[r²SCAN+rVV10] Sc2VTe4 (Cm, #8): Sc 3d orbital occupancy per atom = 1.7, DOS-weighted average of E − E_VBM over occupied Sc 3d states = -2.51 eV, V 3d orbital occupancy per atom = 3.8, DOS-weighted average of E − E_VBM over occupied V 3d states = -1.05 eV, Te 5s orbital occupancy per atom = 1.8, DOS-weighted average of E − E_VBM over occupied Te 5s states = -11.10 eV
[DFT (r2SCAN)] Sc2IrGa (Fm-3m, #225): Ga 4p orbital occupancy per atom = 2.6, band center ε_4p − E_F of occupied Ga states = -2.83 eV
[DFT (r2SCAN)] MoGa4 (Im-3m, #229): solar absorptance of an opaque sample = 56 %, luminous transmittance T_lum for a 10 nm thin film = 23 %, mean interband ε″ (800–2500 nm) = 11
[r²SCAN+U] CuIrF6 (P-1, #2): magnetization M = 0.25 μ_B/atom